First-principles data

CH3CH2OH* → CH3CH2O* + H* on Ru(0001) precovered with 2.9 tmm nm⁻², 1.02 nm² cell, tmm: trimethylenemethane | RPBE//rev-vdW-DF2 (remark: it binds differently on the clean surface) | energy of the transition state less that on the clean surface, both relative to the gas: 0.90 eV
reaction Ir(C2H4)2(Cp)* → Ir(C2H4)(Cp)* + C2H4* on Ir(111) precovered with 5.0 O per nm², supercell area of 1.61 nm² | r2SCAN+rVV10//rev-vdW-DF2 (remark: the same calculation in rev-vdW-DF2 missed its lab check on clean surfaces' barriers; the clean surface's value is doubtful) | energy of the transition state less that on the clean surface, both relative to the gas: 0.13 eV